Simulation summary

cubic Cr3NNb3 in Fd-3m by DFT-PBEsol => E_f -0.46 eV per atom
cubic Ir3Sn7 in Im-3m by DFT-PBEsol => E_f -0.29 eV per atom
orthorhombic AuFHgSe in Pmma by DFT-r2SCAN => E_f -0.57 eV per atom
rhombohedral Bi8Se3 in R-3m by optB86b-vdW => E_f -0.17 eV per atom
monoclinic CaLa4Mo2O12 in C2/m by r²SCAN+U => E_f -3.17 eV per atom
rhombohedral magnesium zirconate in R3c by r²SCANh => E_f -3.41 eV per atom
SnSbSe in C2/m by rev-vdW-DF2 => E_f -0.12 eV per atom
rhombohedral Lu4O9Sr3 in R32 by r²SCAN+rVV10 => E_f -3.54 eV per atom
AlB2-type scandium diboride by DFT-r2SCAN => E_f -0.90 eV per atom; vs measured: formation enthalpy -63.3 kcal/mol (298 K)
cubic PdSnZr in F-43m by r²SCAN+rVV10 => E_f -0.87 eV per atom
trigonal BiS3Sb2 in P-3m1 by r²SCAN+rVV10 => E_f -0.26 eV per atom
tetragonal LuMoO4 in I41/a by DFT-r2SCAN => E_f -2.87 eV per atom
L21 AlNi2Ta by DFT-PBEsol => E_f -0.47 eV per atom
BaZr4Te8 in R-3m by r²SCAN+rVV10 => E_f -1.19 eV per atom
monoclinic BaMg6Zn2 in P2/m by vdW-DF-cx => E_f -0.01 eV per atom
monoclinic CdTe3Zn2 in Cc by r²SCAN+rVV10 => E_f -0.52 eV per atom
rhombohedral strontium nitride chloride in R-3m by optB86b-vdW => E_f -1.66 eV per atom
orthorhombic As4Sr3 in Fdd2 by DFT-HSE06 => E_f -1.06 eV per atom
cubic ordered Mg0.75Hg0.25Te in P-43m by HSEsol => E_f -0.82 eV per atom
Zr3CBi in Cmcm by DFT-r2SCAN => E_f -0.71 eV per atom
monoclinic NaSb in P21/c by HSEsol => E_f -0.39 eV per atom; vs measured: formation enthalpy -66.2 kJ/mol
AcHg6 in P4/mmm by DFT-r2SCAN => E_f -0.28 eV per atom
rhombohedral Bi2SnTe4 in R-3m by HSE06+D3 => E_f -0.28 eV per atom; vs measured: formation enthalpy -170.5 kJ/mol (298 K, EMF)
orthorhombic strontium zirconium selenide in Pnma by DFT-r2SCAN => E_f -1.89 eV per atom
hexagonal LiO2Ta in P63/mmc by r²SCANh => E_f -2.60 eV per atom
orthorhombic AgInMg2S4 in Pmn21 by r²SCAN+rVV10 => E_f -1.10 eV per atom
FeAlSi in P4mm by DFT-r2SCAN => E_f -0.17 eV per atom
HgAs2O6 in P-31m by DFT-r2SCAN => E_f -1.13 eV per atom
triclinic Al12Fe7 in P-1 by DFT-r2SCAN => E_f -0.23 eV per atom
rhombohedral B2Na2O6Sn in R-3 by DFT-r2SCAN => E_f -2.30 eV per atom
Rb2PdF6 in Fm-3m by DFT-r2SCAN => E_f -2.34 eV per atom
tetragonal TiV3 in P4/nmm by DFT-PBEsol => E_f 0.04 eV per atom